Compound & Case & Functional & Result \\
\hline
potassium–tellurium neutral-atom pair in isolation & for the lowest state found, signed by the polarity of the tellurium end & scalar-relativistic r2SCAN & dipole moment at R = 0.6 Å -2.75 D; dipole moment at R = 0.7 Å -0.87 D; dipole moment at R = 0.8 Å -1.69 D; dipole moment at R = 0.9 Å -3.52 D; dipole moment at R = 1 Å -4.06 D; dipole moment at R = 1.1 Å -4.22 D \\
neon–copper neutral-atom pair in isolation & for the lowest state found, signed by the polarity of the copper end & scalar-relativistic r2SCAN & dipole moment at R = 0.45 Å 1.47 D; dipole moment at R = 0.5 Å 1.70 D; dipole moment at R = 0.6 Å 2.25 D; dipole moment at R = 0.7 Å 3.18 D; dipole moment at R = 0.8 Å -1.73 D; dipole moment at R = 0.9 Å -3.77 D \\
gaseous SeFCl & - & PBE0-D3(BJ) & electric dipole moment 1.55 D; energy of the highest occupied molecular orbital -7.08 eV; calculated E$_{LUMO}$ − E$_{HOMO}$ 4.68 eV; zero-point energy (ZPE) 8.0 kJ mol⁻¹; standard entropy S° at 298 K 289 J/(mol K); harmonic wavenumber of the strongest infrared band 680 cm⁻¹ \\
gaseous TeClBr & - & PBE0-D3(BJ) & electric dipole moment 1.59 D; energy of the highest occupied molecular orbital -6.59 eV; calculated E$_{LUMO}$ − E$_{HOMO}$ 3.76 eV; zero-point energy (ZPE) 4.5 kJ mol⁻¹; standard entropy S° at 298 K 321 J/(mol K); harmonic wavenumber of the strongest infrared band 380 cm⁻¹ \\
silver–cadmium neutral-atom pair in isolation & for the lowest state found, signed by the polarity of the cadmium end & scalar-relativistic r2SCAN & dipole moment at R = 1.4 Å 0.46 D; dipole moment at R = 1.5 Å 0.49 D; dipole moment at R = 1.6 Å 0.49 D; dipole moment at R = 1.8 Å 0.48 D; dipole moment at R = 2 Å 0.47 D; dipole moment at R = 2.2 Å 0.49 D \\
gaseous [GeMe2]2 & - & PBE0-D3(BJ) & electric dipole moment 0.00 D; energy of the highest occupied molecular orbital -5.22 eV; calculated E$_{LUMO}$ − E$_{HOMO}$ 3.60 eV; zero-point energy (ZPE) 383.8 kJ mol⁻¹; standard entropy S° at 298 K 449 J/(mol K); harmonic wavenumber of the strongest infrared band 846 cm⁻¹ \\
gaseous XeF3 & name: xenon trifluoride & ωB97M-V without VV10//ωB97X-D3(BJ) & μ 2.11 D \\
selenium–xenon neutral-atom pair in isolation & for the lowest state found, signed by the polarity of the xenon end & scalar-relativistic r2SCAN & dipole moment at R = 0.7 Å -0.81 D; dipole moment at R = 0.8 Å -0.37 D; dipole moment at R = 0.9 Å 0.23 D; dipole moment at R = 1 Å 0.58 D; dipole moment at R = 1.1 Å 0.71 D; dipole moment at R = 1.2 Å 0.81 D \\
an isolated pair of neutral Rb and Ir atoms & lowest electronic state found, positive if the Ir end is positive & scalar-relativistic r2SCAN & dipole moment at R = 0.35 Å -2.41 D; dipole moment at R = 0.4 Å -3.29 D; dipole moment at R = 0.45 Å -2.61 D; dipole moment at R = 0.5 Å 1.24 D; dipole moment at R = 0.6 Å 3.45 D; dipole moment at R = 0.7 Å 2.24 D \\
gaseous SiOF & name: fluorooxosilicon & ωB97M-V without VV10//ωB97X-D3(BJ) & μ 2.81 D \\
gaseous Pt(C9H5F5NO)2 (C9H5F5NO has SMILES [O-]C(=Cc1ccccn1)C(F)(F)C(F)(F)F) & from the crystal with space group P21/c, 2 formula units per primitive cell, hypothetical packing copied from the Pd analogue & rev-vdW-DF2 & dipole moment μ 1.26 D; mean Pt-O bond length 1.996 Å; mean Pt-N bond length 2.043 Å \\
gaseous ZrF3 & name: zirconium trifluoride & ωB97M-V without VV10//ωB97X-D3(BJ) & μ 0.01 D \\